{"formula": "O vacancy close to the interface between SiO2 and 4H-SiC(11-20)", "case": "2.2 Å into the amorphous SiO2 from interface 2, at a site bonded to 2 Si", "xc": "HSE06", "remark": "one site in one model; a metastable level; not converged with the cell's size; this method missed its lab check", "vertical (+2 → +1) level relative to the valence band maximum of 4H-SiC [eV]": 2.60, "reorganisation energy released in charge state +1 after vertical charge transition from +2 [eV]": 1.88, "vertical (+1 → +2) level relative to the valence band maximum of 4H-SiC [eV]": 0.05, "reorganisation energy released in charge state +2 after vertical charge transition from +1 [eV]": 0.67, "1D configuration coordinate offset ΔQ, charge states +2/+1 [amu^½ Å]": 2.8}